crystal & space group & system & method & remark & binding energy of interstitial B to the vacancy (positive if they attract, without zero-point energy) [eV] & binding energy of interstitial B to the vacancy (positive if they attract, with zero-point energy from r2SCAN) [eV] \\
\hline
Ti2AlN & P63/mmc & boron trapped by the titanium vacancy, B adjacent to 4 Al and 5 Ti, one Al_Ti antisite formed by Al vacating its own site & PBEsol on rescaled r²SCAN geometries & not checked against measurements & 0.65 & 0.68 \\
zirconium monocarbide (ZrC) & Fm-3m & boron trapped by the zirconium vacancy, 4-fold C-coordinated B, matrix C moved away from the lattice positions & PBEsol on rescaled r²SCAN geometries & not checked against measurements; the lone vacancy reconstructs, with host C displaced off the lattice sites & 4.04 & 4.07 \\